Computed values

| compound | symmetry | system | functional | remark | result |
|---|---|---|---|---|---|
| ZrIn2 | I41/amd | - | r²SCAN+SOC | - | density of states within about 0.4 eV of the Fermi level 0.368 states/eV per atom |
| PtPdSi | P4/nmm | neutral antisite Pd on the Si sublattice, 24-atom cell, chemical potentials of the pure elements | MACE-MPA-0 (machine-learned potential) | - | defect formation energy 2.20 eV |
| NbRhPt3 | Cmcm | (001) surface plane, 7.7 Å thick film | optB86b-vdW | - | calculated band gap 0.00 eV |
| Cd2Hg3S2Te3 | R3m | (11-20) surface plane, 4.4 Å thick film | HISS | - | electron affinity 3.46 eV |
| Pt3AuB4 | C222 | - | MVS | - | density of states within about 0.4 eV of the Fermi level 0.272 states/eV per atom |
| PrCo2Si2 | I4/mmm | neutral vacant Co site, supercell size: 25 atoms | PBEsol+SOC | - | density of states within about 0.4 eV of the Fermi level 1.760 states/eV per atom; net spin moment of the cell 8.724 μB; largest spin moment on one atom 1.754 μB; largest orbital moment on one atom, in size 1.457 μB |
| Y2PtSi3 | Fmmm | - | r2SCAN | - | lattice constant a 8.090 Å; lattice constant b 8.247 Å; lattice constant c 14.03 Å |
| In2Ga2AlSb5 | I-4m2 | (100) surface plane, 8.9 Å thick film | HSE06 | - | ionization potential 4.94 eV |
| CaCoF4 | I41/a | (001) surface plane, 5.5 Å thick film | HSE06 | - | ionization potential 7.43 eV |
| Cs2MoOBr5 | I4mm | (100) surface plane, 3.7 Å thick film | LDA | - | ionization potential 5.23 eV |
| SrY2Ni4Ga2 | C2/m | - | MACE-MPA-0 (machine-learned potential) | - | lowest optical phonon at the zone centre (negative if imaginary) 79.98 cm⁻¹ |
| MgWSe4 | P2/c | - | r2SCAN | - | volume 23.7 Å³ per atom |
| CoGa3 | P42/mnm | (100) surface, 9.3 Å film | PBEsol | - | work function 4.41 eV |
| MgHgZn2Te4 | I-4 | - | PBEsol | - | bulk modulus 44 GPa |
| Sr2Au2Bi | - | (110) film, about 14 Å thick (on the ordered crystal's own axes), with La for the outermost Sr | HSE06 | doubtful | work function 2.80 eV |
| ScSbO4 | C2/c | neutral vacant Sb site, supercell size: 24 atoms | mTASK | - | net spin moment of the cell 5 μB; largest spin moment on one atom 1.227 μB |